As2 Au1 Ba2 Li1 in P-6m2, (10-10) plane strained biaxially by -2%; r2SCAN (remark: without LO-TO splitting); highest zone-center phonon frequency 365 cm⁻¹
C1 Ge2 Pb2 Sn1 in I-4m2; PBEsol (remark: without LO-TO splitting); highest zone-center phonon frequency 406 cm⁻¹
Co2 V1 Zn1 in P4/mmm; r2SCAN (remark: without LO-TO splitting); highest zone-center phonon frequency 295 cm⁻¹
Mo2 V3 in R-3m, at a pressure of 12 GPa; r2SCAN (remark: without LO-TO splitting); highest zone-center phonon frequency 302 cm⁻¹
Pb3 Se4 Sn1 in R-3m, (0001) plane strained biaxially by -3%; r2SCAN (remark: without LO-TO splitting); highest zone-center phonon frequency 164 cm⁻¹
Be1 S4 Zn3 in P-43m; PET-OMat-S (machine-learned potential) (remark: without LO-TO splitting); highest zone-center phonon frequency 482 cm⁻¹
LaAgSe2 in P2/m; PBEsol (remark: without LO-TO splitting); highest zone-center phonon frequency 180 cm⁻¹
Be1 Cd3 Se2 Te2 in Pmm2, with the lattice vectors of BeHg3Se2Te2; PBEsol (remark: without LO-TO splitting); highest zone-center phonon frequency 432 cm⁻¹
ordered Hf0.5Zr0.5PS in Imm2; PBEsol (remark: without LO-TO splitting); highest zone-center phonon frequency 424 cm⁻¹
Au3 Ge1 Sr2 in R-3m; PBEsol (remark: without LO-TO splitting); highest zone-center phonon frequency 158 cm⁻¹
Ge1 Pb1 Se2 Sn2 Te2 in Pm, (001) plane strained biaxially by +0.8%; rVV10 (remark: without LO-TO splitting); highest zone-center phonon frequency 173 cm⁻¹
Mg1 Ti2 in Cmcm; r2SCAN (remark: without LO-TO splitting); highest zone-center phonon frequency 304 cm⁻¹
MgCu2SiSeTe3 in Cm; MACE-MPA-0 (machine-learned potential) (remark: without LO-TO splitting); highest zone-center phonon frequency 340 cm⁻¹
Au1 Lu1 Si1 in P63/mmc; MACE-MPA-0 (machine-learned potential) (remark: without LO-TO splitting); highest zone-center phonon frequency 290 cm⁻¹
Co1 Ni1 Si1 Zn1 in F-43m; PBEsol (remark: without LO-TO splitting); highest zone-center phonon frequency 293 cm⁻¹
Cu1 Nb3 Ru4 in I4/mmm, (001) plane strained biaxially by -3.6%; SevenNet-l3i5 (machine-learned potential) (remark: without LO-TO splitting); highest zone-center phonon frequency 224 cm⁻¹